| crystal | system | functional | remark | result |
|---|---|---|---|---|
| rearranged form of amorphous Si3N4 with F and NH, after replacing 1.7 N per nm² by 3 F each | 1.16 nm² cell | r²SCAN+rVV10 | a rebuilt layer, which a real surface needn't reach; one patch of a glass that a learned potential made | mean Bader charge on the unmodified surface, lifted Si bonded to 2 added F 3.19 e; mean Bader charge after the modification, lifted surface Si bonded to 2 F of the added atoms 3.30 e; avg. Si–N backbond length, pre-modification (only bonds left intact, raised surface Si with 2 added F attached) 1.702 Å; Si–N bond length following modification, averaged over the intact back bonds of raised surface Si bonded to 2 added F 1.753 Å |
| T-phase (P42/nmc) ZrO2 (001) film with 6 layers of metal ions and vacuum on both sides | indexed on a 3.6 × 3.6 × 5.2 Å cell, with 1 × (O replaced by 2 F) on each face per 26 Å² cell | one-shot HSE06 on r²SCAN+rVV10 orbitals and geometries | not checked against measurements | total energy of the corresponding bulk phase relative to the bulk m-phase (P21/c) 96.6 meV per cation |
| a-InGaZnO (In:Ga:Zn = 2:1:3) | O atom (bonded to 1 Ga and 2 Zn; 2.32 Å from the defect) at interstitial H (charge -1; as H on metal; nearest metals In at 1.7 Å, Ga at 2.6 Å, Zn at 2.7 Å, Ga at 2.8 Å and Zn at 3.1 Å) | r2SCAN | such values missed their lab check; a learned potential made the glass; usually not the lowest form at this charge; includes a lasting rearrangement of the glass | ¹⁷O quadrupole coupling constant (C_Q) 5.43 MHz; η (EFG) 0.28 |
| reaction of HF with Si(NH2)3–NHBH2 (model compound for SiBN) that cleaves the Si–N linkage in aqueous solution | 3 further explicit waters, etchant at 1 mol/L, associative path | ωB97M-V/C-PCM//B3LYP-D4 | this method missed its lab check; the change with temperature is unreliable; probably overstates the barrier, as another protonated group would leave first; ωB97M-V's Si-N barriers are far below those from measured etch rates | log10 k (Eyring, per bond, k in s⁻¹, 80 °C, 1 M etchant) -1.2 |
| gaseous TeO2F2 | name: difluorodioxotellurium | r²SCAN-D4//ωB97X-D3(BJ) | not checked against measurements | vertical ionisation energy (VIE) 12.31 eV; adiabatic ionisation energy 11.97 eV; vertical electron affinity (VEA) 2.04 eV; vertical detachment energy of the anion 4.76 eV |
| bare TiN(100) | reaction MoCp2H2 → MoH2(C5H5)* + C5H5* (MoCp2H2 = bis(cyclopentadienyl)dihydridomolybdenum) at a full inhibitor layer of bis(dimethylamino)dimethylsilane (bound by SiMe2(NMe2)2 → SiC4H12N* + C2H6N*; 1.1 per nm²), less one molecule per cell,, 1.78 nm² cell | r²SCAN+rVV10 | not checked against measurements | reaction energy before product desorption, relative to the separated reactants -2.32 eV |
| step Ru(CH2CHCHCH2)* + O* ⟶ CH2CHCHCH2O* + Ru* on the Ru(10-15) slab | - | harmonic transition-state theory on RPBE//rev-vdW-DF2 | an earlier saddle may be higher | log10 of the forward rate constant in s⁻¹ at 200 °C, per site at unit coverages -14.9; log10 of the forward rate constant in s⁻¹ at 300 °C, per site at unit coverages -10.1; log10 of the forward rate constant in s⁻¹ at 400 °C, per site at unit coverages -6.7; log10 of the reverse rate constant in s⁻¹ at 300 °C, per site at unit coverages -1.3 |
| F substituting for one Ni atom at a depth of 4.3 Å in Al-terminated NiAl(100) | F relaxes off the site | rev-vdW-DF2 | - | signed vertical distance of F above the clean slab's top atoms -3.51 Å; F displacement from the ideal lattice site 0.86 Å; F–Al NN distance 1.93 Å; Bader charge of the fluorine atom -1.05 e; maximum relaxation distance of any host atom 0.57 Å |
| pristine NiSi(010) in the Pnma setting with b as the smallest lattice parameter | Ru atom (in O3Ru; bonded to 3 O, and to 3 Si and 2 Ni of the surface) of reacted RuO4 (split into O3Ru (on Ni and Si) and O (on Si)), coverage 0.89 per nm² | PBEsol ΔSCF on r²SCAN+rVV10 geometries | not checked against measurements; the thin slab distorts; the surface is metastable, as it has a lower form; other products may be lower; less sure for a transition metal in a compound | Ru 3d5/2 CLS relative to Ru coordinated to 4 O in an isolated RuO4 molecule, with the pre-adsorption surface work function added -10.01 eV |
| gaseous Sb(OEt) | name: ethoxoantimony | binary-encounter-Bethe (BEB) theory on Hartree-Fock orbitals with an ωB97M-V threshold | not checked against measurements | total electron impact ionisation cross-section at 50 eV 10.9 Å²; total electron impact ionisation cross-section at 70 eV 11.3 Å²; total electron impact ionisation cross-section at 100 eV 10.8 Å²; total electron impact ionisation cross-section at 200 eV 8.44 Å²; total electron impact ionisation cross-section at 500 eV 4.90 Å²; total electron impact ionisation cross-section at 1000 eV 2.95 Å² |
| thiophene adsorbed on bare β-Mo2N(001) | coverage 0.69 per nm², intact | r²SCAN+rVV10 | the surface is metastable, as it has a lower form | Q_Bader(adsorbate), net -0.96 e; work function change upon adsorption -0.08 eV |
| pair of neutral Sc and Sb atoms in vacuum | lowest electronic state found, classical scattering by the repulsive part of the potential, Sc striking Sb at rest, by laboratory energy | scalar-relativistic r²SCAN | not checked against measurements | cross-section for nuclear stopping at an energy of 137 eV 256 eV Å²; cross-section for nuclear stopping at an energy of 411 eV 458 eV Å²; cross-section for nuclear stopping at an energy of 1369 eV 779 eV Å²; cross-section for nuclear stopping at an energy of 4108 eV 1180 eV Å² |